Simulation summary

crystal	space group	method	total magnetic moment per atom [μ_B/atom]
K2VW3O12 (potassium vanadium tungsten oxide)	C2/m, monoclinic	r2SCAN+U	0.00
Ca2Mn3O8 (calcium manganese oxide)	C2/m, monoclinic	r2SCAN+U	0.69
Cr(SO4)2	R3	r2SCAN+U	0.18
Mn3Co	Immm	DFT (r2SCAN)	0.00
CsIrF6 (cesium iridium fluoride)	P-1, triclinic	DFT (r2SCAN)	0.00
Rb2VAs2	Ibam	r2SCAN+rVV10	0.00
CaMnF6 (calcium manganese fluoride)	Fm-3m, cubic	r2SCAN+U	0.00
K2NaNbOF5	I4mm, tetragonal	DFT (r2SCAN)	0.00
MgFeV(P2O7)2	P1	r2SCAN+U	0.14
NpIr2B2C	I4/mmm, tetragonal	DFT (r2SCAN)	0.57
Fe14CoRu intermetallic	Cmmm, orthorhombic	DFT (r2SCAN)	2.52
La4CoZn2 intermetallic	P21/m, monoclinic	DFT (r2SCAN)	0.00
La2MnIr3Si4 (lanthanum manganese iridium silicide)	P-4m2, tetragonal	DFT (r2SCAN)	0.00
Cu3B7O13I	F-43c	DFT (r2SCAN)	0.00
Ti6PtIn intermetallic	Pm-3, cubic	DFT (r2SCAN)	0.00
BaPuO3	Pm-3m	r2SCAN+U	0.00